[r2SCAN+rVV10//rev-vdW-DF2] reaction Rh(CH2CHCHCH2)(Cp)* → Rh(cyclo[CCHCHCHCH])(CH2CHCHCH2)* + H* on Rh(100) (remark: the same calculation in rev-vdW-DF2 missed its lab check; an adsorbate's ring lies on the surface, and has nearly left its metal; it probably has a faster way to split): activation barrier relative to the adsorbed reactant = 0.42 eV
[RPBE//rev-vdW-DF2] reaction Al(N(CH3)2)(iPr-amd)* → Al(iPr-amd)* + N(CH3)2* on Al-terminated NiAl(100), iPr-amd: N,N'-diisopropylacetamidinate: activation barrier relative to the adsorbed reactant = 1.04 eV
[RPBE//rev-vdW-DF2] the reaction Al(EtCp)* → Al* + (EtCp)* on Al-terminated Ni2Al3(10-11) (remark: DFT didn't follow the whole path): activation barrier relative to the adsorbed reactant = 1.20 eV, transition-state level on the energy profile, with the gas-phase reactant as zero = -0.06 eV
[rev-vdW-DF2] the reaction CH3CH2OH* → CH3CH2O* + H* on Ir(111) precovered with 1.9 (EtCp) per nm², 1.61 nm² cell (remark: this method missed its lab check on clean surfaces' barriers): activation barrier relative to the adsorbed reactant = 0.70 eV, reverse activation energy relative to the separately adsorbed products = 0.52 eV
[rev-vdW-DF2] AlHCl2* → AlCl2* + H* on Al/Ru-terminated RuAl(110) (remark: this method missed its lab check; the top lies below the separated reactants or products): activation barrier relative to the adsorbed reactant = 0.03 eV, transition-state level on the energy profile, with the gas-phase reactant as zero = -2.89 eV
[optB88-vdW//rev-vdW-DF2] reaction Zr(CH3NCH2)(N(CH3)2)2(Cp)* → Zr(N(CH3)2)2(Cp)* + CH3NCH2* on Al-terminated D023-ZrAl3(110) (remark: the same calculation in rev-vdW-DF2 missed its lab check): activation barrier relative to the adsorbed reactant = 0.73 eV
[optB88-vdW//rev-vdW-DF2] the reaction HCOOH* → HCO* + OH* on Ru(10-15) precovered with 2.2 tmm per nm², 1.35 nm² cell, tmm: trimethylenemethane (remark: the same calculation in rev-vdW-DF2 missed its lab check on clean surfaces' barriers; the layer rearranges into a lower form than its reference; an adsorbed state may be short-lived; the layer has a lower arrangement that the search missed; counts from the reactant's rearranged layer; the search may have missed a lower arrangement of the layer): activation barrier relative to the adsorbed reactant = 0.45 eV
[optB88-vdW//rev-vdW-DF2] reaction MoCp2Cl2* → Mo(cyclo[CCHCHCHCH])CpCl2* + H* on Mo(110) precovered with 11.4 Si per nm², supercell area of 1.75 nm² (remark: the same calculation in rev-vdW-DF2 missed its lab check on clean surfaces' barriers; the surface itself rearranges): activation barrier relative to the adsorbed reactant = 1.03 eV, transition-state level on the energy profile, with the gas-phase reactant as zero = -0.22 eV
[RPBE//rev-vdW-DF2] reaction AlH2(dmap)* → AlH(dmap)* + H* on Al/Cu-terminated θ-CuAl2(101), dmap: 1-dimethylamino-2-propoxide (remark: a bond is so stretched that an adsorbate may be little more than its pieces; the path may not begin at the reactant's pose): activation barrier relative to the adsorbed reactant = 0.33 eV
[r2SCAN+rVV10//rev-vdW-DF2] elementary step SiH3SiH2SiH2* → SiH2SiH2* + SiH3* over Mo/Si-terminated MoSi2(110) (tetragonal phase) (remark: the same calculation in rev-vdW-DF2 missed its lab check; a bond is so stretched that an adsorbate may be little more than its pieces): activation barrier relative to the adsorbed reactant = 0.53 eV
[RPBE//rev-vdW-DF2] reaction SiCl4* → SiCl3* + Cl* on Si-terminated PtSi(011) (axes b < a < c) precovered with 3.8 CH3 per nm², supercell area of 1.58 nm² (remark: the saddle is mainly another motion than the bond's breaking; the reactant is unbound in this method, so this means little): activation barrier relative to the adsorbed reactant = 0.78 eV
[rev-vdW-DF2] reaction Al(C2H5)2(EtCp)* → Al(C2H5)2* + (EtCp)* on Al/Ir-terminated IrAl(110) (remark: this method missed its lab check; an adsorbate's ring lies on the surface, and has nearly left its metal): activation barrier relative to the adsorbed reactant = 0.70 eV
[RPBE//rev-vdW-DF2] decomposition of PF3* into PF2* and F* over Ni/Si-terminated NiSi(010) (lattice constants ordered b < a < c): activation barrier relative to the adsorbed reactant = 0.63 eV, transition-state level on the energy profile, with the gas-phase reactant as zero = 0.14 eV
[r2SCAN+rVV10//rev-vdW-DF2] dissociation of adsorbed Si3H8 into adsorbed SiH3SiH2SiH2 and H on the Si-terminated C54-TiSi2(111) surface precovered with 10.3 CH3/nm², supercell area of 1.36 nm² (remark: the same calculation in rev-vdW-DF2 missed its lab check on clean surfaces' barriers; the surface itself rearranges; it may split as it lands; the layer has a lower arrangement that the search missed; the layer rearranges into a lower form than its reference; may include a further rebuilding of the surface; the barrier may be too low, as DFT didn't follow the whole path): activation barrier relative to the adsorbed reactant = 1.77 eV
[r2SCAN+rVV10//rev-vdW-DF2] reaction Mo(C6H6)* → Mo(cyclo[CCHCHCHCHCH])* + H* on Si-terminated Mo3Si(110) precovered with 17.7 Si per nm², supercell area of 1.35 nm² (remark: the same calculation in rev-vdW-DF2 missed its lab check on clean surfaces' barriers; the barrier may be far too high, as the path may not begin at the reactant's lowest pose; the surface itself rearranges; the search may have missed a lower arrangement of the layer; the barrier may be too low, as DFT didn't follow the whole path): activation barrier relative to the adsorbed reactant = 2.02 eV
[optB88-vdW//rev-vdW-DF2] reaction Hf(CH3OH)(MeCp)2(NH2)* → Hf(MeCp)2(NH2)* + CH3OH* on Hf/N-terminated HfN(100) (remark: the same calculation in rev-vdW-DF2 missed its lab check): activation barrier relative to the adsorbed reactant = 0.54 eV
[RPBE//rev-vdW-DF2] reaction TiCpCl3* → Ti(cyclo[CCHCHCHCH])Cl3* + H* on Al-terminated γ-TiAl(110) precovered with 5.8 C2H5 per nm², supercell area of 1.37 nm² (remark: the surface itself rearranges; may include a further rebuilding of the surface; the reactant is unbound in this method, so this means little): activation barrier relative to the adsorbed reactant = 4.41 eV
[RPBE//rev-vdW-DF2] the reaction SiH2Cl2* → SiHCl2* + H* on Si-terminated tetragonal WSi2(112) precovered with 12.9 O per nm², 1.24 nm² cell (remark: the surface itself rearranges; the barrier may be too high, as the path starts above the reactants' lowest state; the layer rearranges into a higher form than its reference, and a lower one may exist; may include a further rebuilding of the surface; the reactant is unbound in this method, so this means little): activation barrier relative to the adsorbed reactant = 2.17 eV
[optB88-vdW//rev-vdW-DF2] decomposition of adsorbed SiHCl2 to adsorbed SiCl2 and adsorbed H on silicon-terminated HfSi(210) (indexed with b < c < a) (remark: the same calculation in rev-vdW-DF2 missed its lab check): activation barrier relative to the adsorbed reactant = 0.71 eV
[r2SCAN+rVV10//rev-vdW-DF2] the reaction CH3CHCH2* → CH2CHCH2* + H* on Ni-terminated δ-Ni2Si(100) (axes b < a < c) precovered with 13.4 Si per nm², 1.05 nm² cell (remark: the same calculation in rev-vdW-DF2 missed its lab check on clean surfaces' barriers; the surface itself rearranges; the barrier may be too high, as the path starts above the reactants' lowest state): activation barrier relative to the adsorbed reactant = 1.43 eV, reverse activation energy relative to the separately adsorbed products = 1.81 eV
[rev-vdW-DF2] reaction Si3H8* → SiH3SiH2* + SiH3* on Si-terminated NbSi2(10-12) whose surface already holds 7.8 CH3 per nm², supercell area of 1.53 nm² (remark: this method missed its lab check on clean surfaces' barriers; the surface itself rearranges; it may split as it lands; the saddle has no imaginary mode on a rigid slab; the layer rearranges into a higher form than its reference, and a lower one may exist; may include a further rebuilding of the surface; further bonds break past the saddle): activation barrier relative to the adsorbed reactant = 1.09 eV
[r2SCAN+rVV10//rev-vdW-DF2] CH3CH2CH2C* → CH3CH2CHC* + H* step on a η2-CuAl(001) slab with Al/Cu termination, Miller indices referred to axes b < c < a (remark: the same calculation in rev-vdW-DF2 missed its lab check): activation barrier relative to the adsorbed reactant = 1.14 eV
[optB88-vdW//rev-vdW-DF2] decomposition of adsorbed HCN to adsorbed CH and adsorbed N on silicon-terminated TaSi2(10-12) with 7.9 preadsorbed silicon atoms per square nanometer, supercell area of 1.53 nm² (remark: the same calculation in rev-vdW-DF2 missed its lab check on clean surfaces' barriers): activation barrier relative to the adsorbed reactant = 1.11 eV, transition-state level on the energy profile, with the gas-phase reactant as zero = -0.36 eV, change in transition-state energy from the clean surface, with both energies relative to the gas = 0.84 eV
[rev-vdW-DF2] Ni(C2H4)Cl* → NiCl* + C2H4* on Ni(111) (remark: this method missed its lab check): activation barrier relative to the adsorbed reactant = 0.47 eV